## CrS2 (P-3m1)
optB88-vdW results
net magnetic moment μ: 0.69 μB/atom